Calculated properties

[r2SCAN+rVV10] calcium-ferrite-type CaGa2O4 [Pnma]: crystal density = 5.68 g/cc, E_hull (compound itself excluded from the hull) = -22 meV atom⁻¹, E_coh per atom = 5.34 eV/atom
[r²SCAN] Al₄Co₂Mn [R-3m]: crystal density = 5.05 g/cc, E_hull (compound itself excluded from the hull) = 22 meV atom⁻¹, E_coh per atom = 4.27 eV/atom, density of states at the Fermi energy = 0.33 per eV per atom
[r²SCAN] Zr4GaN2 [P63/mmc]: crystal density = 6.74 g/cc, E_hull (compound itself excluded from the hull) = 105 meV atom⁻¹, E_coh per atom = 6.33 eV/atom, density of states at the Fermi energy = 0.74 per eV per atom
[r²SCAN] YIrGa3 [Pm-3m]: crystal density = 9.37 g/cc, E_hull (compound itself excluded from the hull) = 42 meV atom⁻¹, E_coh per atom = 4.69 eV/atom, density of states at the Fermi energy = 0.40 per eV per atom